an interstitial O2 molecule in amorphous In-Ga oxide (In:Ga = 3:1), at a site beside a void where it rests at charge 0 as a triplet O2 molecule, with O bonded to In at 2.57 Å, and O bonded to In at 2.47 Å by HSE06 (remark: a learned potential made the glass; not checked against measurements, and a related check on crystals missed; one site in one model) => correlation energy U 0.24 eV
nitrogen incorporated in place of oxygen in the amorphous InGaZnO4 network, at an O site originally bonded to Ga at 1.82 Å, Zn at 2.01 Å, In at 2.11 Å by r2SCAN (remark: a learned potential made the glass; not checked against measurements, and a related check on crystals missed; a single hole may be bound too weakly; one site in one model) => correlation energy U -0.31 eV